Computed values

We ran r2SCAN on Na4PaNp3N8 [R-3m] and found that its Np magnetic moment is 2.00 μB.
When MnCo5Al4 [P4/mmm] is calculated with r2SCAN, the Mn 3d projected DOS at the Fermi level (states/eV per Mn atom) is 0.40, the Co 3d projected DOS at the Fermi level (states/eV per Co atom) is 0.31 and the Al 3p projected DOS at the Fermi level (states/eV per Al atom) is 0.089.
When SrCaPdAg [Amm2] is calculated with r2SCAN, the L* (CIELAB colour) is 81, the redness (a*) is 1, the CIELAB yellow-blue coordinate b* is 9 and the C*ab is 9.
We ran r2SCAN on SrCaCu3 [Cmcm] and found that its mean Bader atomic volume of strontium is 19.6 Å3, its mean Bader atomic volume of calcium is 16.5 Å3 and its mean Bader atomic volume of copper is 25.7 Å3.
We ran r²SCAN+rVV10 on C9H10BrNO [Cc] and found that its density-of-states mass of conduction electrons is 4.2 m₀, its effective density of states in the conduction band at 300 K is 2.2e+20 cm⁻³, its spacing of the two lowest CBs is 0.27 eV, its hole effective mass is 6.5 m₀, its mdh* is 14 m₀ and its hole effective density of states (Nv) at 300 K is 1.4e+21 cm⁻³.
When Rb3Sr3IrO8 [R-3m] is calculated with r2SCAN, the magnitude of the Sr quadrupole coupling constant is 111 MHz and the highest Sr NQR frequency is 17.7 MHz.
When FrCo2F6 [Imma] is calculated with r²SCAN+U, the cell volume per atom is 15.7 A^3/atom.
When RaRhF6 [R-3m] is calculated with r2SCAN, the density-of-states mass of conduction electrons is 8.3 m₀, the effective density of states in the conduction band at 300 K is 6e+20 cm⁻³, the energy difference from the first conduction band to the next with the same spin is 2.35 eV, the separation between the spin-up and spin-down conduction band minima is 2.16 eV, the hole effective mass is 8.6 m₀ and the mdh* is 5.4 m₀.
When RhPd2PtGe2 [Pmc2_1] is calculated with r2SCAN, the average Bader charge of Rh is -0.15 e, the average Bader charge of Pd is -0.18 e, the average Bader charge of Pt is -0.65 e and the average Bader charge of Ge is 0.58 e.
We ran r2SCAN on MgPd9Cu2 [P4/mmm] and found that its L* (CIELAB colour) is 85, its redness (a*) is 1, its CIELAB yellow-blue coordinate b* is 3 and its C*ab is 3.
We ran r2SCAN on TbNi2Si2 [I4/mmm] and found that its optical dielectric constant (real part, 633 nm) is -1.4 and its absorptive part ε2 of the complex permittivity for 633 nm light is 9.8.
When NbOF3 [Aem2] is calculated with r²SCAN+rVV10, the magnitude of the O quadrupole coupling constant is 1.47 MHz and the highest O NQR frequency is 0.403 MHz.